DFT results

Q: What does DFT-PBEsol give for the (100) surface of La2Au2Ga (P4/mbm) (3.9 Å film)?
A: The γ_surf is 1.13 J/m².

Q: What does DFT-PBEsol give for CuPd2Pt(001) (Cmcm, no. 63) (5.7 Å film)?
A: The γ_surf is 1.96 J/m².

Task: estimate the DFT (r2SCAN) result for BCo(110) (I41/amd, no. 141) (6.2 Å film).
Answer: γ_surf 2.30 J/m²

Task: estimate the r2SCAN+SOC result for AsCaZn(010) (C2/m, no. 12) (12.6 Å film) (remark: doubtful: it includes the strain energy of another functional's geometry).
Answer: γ_surf 0.70 J/m²

Q: What does WC give for MoO6TaV(001) (P-421m, no. 113) (17.1 Å film) (remark: doubtful: it includes the strain energy of another functional's geometry)?
A: The γ_surf is 2.37 J/m².

Q: What does DFT (r2SCAN) give for the (010) surface of KSr2RuO5 (Immm) (9.1 Å film) (remark: not the ground state)?
A: The γ_surf is 1.08 J/m².

Q: What does TM give for AlAs5B2Ga2(010) (Cm, no. 8) (7.4 Å film) (remark: doubtful: it includes the strain energy of another functional's geometry)?
A: The γ_surf is 0.78 J/m².

Q: What does HSEsol give for Ca2IrLa(100) (Pnma, no. 62) (3.8 Å film) (remark: doubtful: it includes the strain energy of another functional's geometry)?
A: The γ_surf is 0.66 J/m².

Q: What does hybrid DFT (HSE06) give for Cs2F6Ti(110) (Fm-3m, no. 225) (6.4 Å film)?
A: The γ_surf is 0.12 J/m².

Task: estimate the DFT-PBEsol result for the (010) surface of MgCd2Hg2Te5 (Imm2) (9.2 Å film).
Answer: γ_surf 0.24 J/m²

Task: estimate the hybrid DFT (HSE06) result for the (10-10) surface of Y3PtPd2In3 (P-62m) (19.7 Å film) (remark: doubtful: it includes the strain energy of another functional's geometry).
Answer: γ_surf 1.33 J/m²

Q: What does PBEsol+SOC give for CrO4Pr(110) (I41/amd, no. 141) (5.1 Å film)?
A: The γ_surf is 0.66 J/m².

Q: What does BEEF-vdW give for HfN3NbTi(11-20) (P3m1, no. 156) (9.3 Å film) (remark: doubtful: it includes the strain energy of another functional's geometry)?
A: The γ_surf is 2.43 J/m².

Q: What does MS0 give for AuCa2Pd(010) (P21/m, no. 11) (6.7 Å film) (remark: doubtful: it includes the strain energy of another functional's geometry)?
A: The γ_surf is 0.88 J/m².

Task: estimate the optB86b-vdW result for ordered BaSe0.5Te0.5(110) (P4/mmm, no. 123) (10.1 Å film) (remark: doubtful: it includes the strain energy of another functional's geometry).
Answer: γ_surf 0.40 J/m²

Q: What does DFT (LDA) give for BiInTe(010) (Pnma, no. 62) (8.9 Å film) (remark: doubtful: it includes the strain energy of another functional's geometry)?
A: The γ_surf is 0.63 J/m².

Task: estimate the DFT (r2SCAN) result for CrTiV4(010) (C2/m, no. 12) (4.1 Å film).
Answer: γ_surf 2.48 J/m²

Q: What does DFT-PBEsol give for GeZr2(100) (I4/mmm, no. 139) (3.9 Å film)?
A: The γ_surf is 1.94 J/m².

Q: What does DFT-PBEsol give for CoPd5(100) (Cmmm, no. 65) (7.6 Å film)?
A: The γ_surf is 2.00 J/m².

Q: What does GAM give for the (010) surface of PbSnSSe (Cm) (10.6 Å film) (remark: doubtful: it includes the strain energy of another functional's geometry)?
A: The γ_surf is 0.24 J/m².

Q: What does DFT-PBEsol give for Ni3SbSn2(110) (Cmcm, no. 63) (5.9 Å film)?
A: The γ_surf is 1.36 J/m².

Task: estimate the PBEsol+D3(BJ) result for HKSe3(100) (P-1, no. 2) (6.3 Å film) (remark: doubtful: it includes the strain energy of another functional's geometry).
Answer: γ_surf 0.41 J/m²

Q: What does SevenNet-0 (machine-learned potential) give for Al3RhRu3Ti(110) (P4mm, no. 99) (8.5 Å film)?
A: The γ_surf is 2.00 J/m².

Task: estimate the DFT (r2SCAN) result for CdMg2Se2Te(100) (Cmc21, no. 36) (6.5 Å film).
Answer: γ_surf 0.48 J/m²